Simulation summary

Within DFT-PBEsol, Mo2Co5Ir in Amm2 is found to have a calculated VBM–CBM gap of 0.0 eV.
Within GAM, PbMgSe2 in R-3m (ordered, space group P-1, 50% unlike pairs) (remark: doubtful: it includes the strain energy of another functional's geometry) is found to have a formation energy from the elements of -0.5 eV/atom.
C18H14O2S2 in P-1 (at 4 GPa) was studied in r2SCAN+rVV10, where its calculated direct band gap equals 1.039 eV.
Within DFT-PBEsol, Pb3SnS4 in C2/c (-1.5% [001] uniaxial strain) is found to have a cell volume per atom of 25 A^3/atom.
Within DFT-PBEsol, Hf3Zr2N4 in C2/m (biaxial ε_∥ = +1.2%, (001) plane) is found to have a cell volume per atom of 13 A^3/atom.
ZrCrSb in Pnma (+1.6% strain along [010], no Poisson relaxation) was studied in PBEsol+U, where its magnetic moment equals 0.0 μB/atom.
Bi2O2Te in I4/mmm was studied in DFT-HSE06, where its cell volume per atom equals 20 A^3/atom.
Within DFT-PBEsol, RuAg3Co2 in P3m1 is found to have a D(E) averaged from about 0.2 eV below to about 0.2 eV above E_F of 0.919 states/eV per atom, a DOS spin polarization near E_F of -26.21 % and a maximum spin magnetic moment on a single atom of 1.722 Bohr magnetons.